Calculated properties

* N2 P1 W3 [R32, #155]: PET-MAD-S 1.6 (machine-learned potential) (remark: doubtful: the cell and its end members may not have kept one structure) mixing enthalpy with respect to P-6m2 WN and P-6m2 WP 259.7 meV/atom
* W6P5N [P-62m]: rSCAN (remark: doubtful: it includes the strain energy of another functional's geometry) mixing enthalpy with respect to P-6m2 WN and P-6m2 WP 121.7 meV/atom